First-principles data

bixbyite indium(III) oxide, indium vacancy next to hydrogen at an interstitial site, charge -1, spin 1/2, on the In site with 6 O at a mean 2.19 Å, about C1 symmetry, nucleus: In with 6 O at 2.13 to 2.25 Å, 2.25 Å from the atom with the most spin by HSE06 hybrid DFT (remark: this charge is never the stable one) -> e²Qq/h of ¹¹⁵In 167 MHz, quadrupolar asymmetry parameter η_Q 0.86, net spin within the atom's Voronoi cell -0.006 electrons, site-projected net spin of s character (PAW sphere) -0.003 electrons, p-orbital spin population in the atom's PAW sphere -0.005 electrons, d-orbital spin population in the atom's PAW sphere -0.001 electrons
monoclinic InGaZnO₄ (IGZO) (P2/m, monoclinic), chromium-for-gallium substitution, Ga and Zn ordered in rows, charge +1, spin 1, about Cs symmetry, nucleus: In with 6 O at 2.14 to 2.23 Å, 3.61 Å from the atom with the most spin, mean of 2 alike by DD-PBE0 on HSE06 geometries (remark: the sign means little, as η is near 1) -> e²Qq/h of ¹¹⁵In 150 MHz